orthorhombic ordered Sr0.5Ca1.5RhAgN [Fmmm] by DFT-PBEsol → atomic volume 19.4 Å3/atom
orthorhombic AsIn2PS6 [Imm2] by DFT-HSE06 → atomic volume 26.8 Å3/atom
monoclinic Ba6PtS5 [C2/m] by DFT-r2SCAN → atomic volume 33.1 Å3/atom
tetragonal Co3FeTi6Zn2 [I4mm] by PET-OMat-S (machine-learned potential) → atomic volume 13.9 Å3/atom
rhombohedral Cl6Li2MnPb [R-3] by DFT-r2SCAN → atomic volume 24.1 Å3/atom
monoclinic CoRh2Ti [C2/m] by DFT-r2SCAN (remark: doubtful) → atomic volume 13.5 Å3/atom
hexagonal FeScSi [P-62m] by DFT-PBEsol → atomic volume 14.1 Å3/atom
monoclinic ordered SnSTe0.75Se0.25 [Pm] by rev-vdW-DF2 → atomic volume 27.0 Å3/atom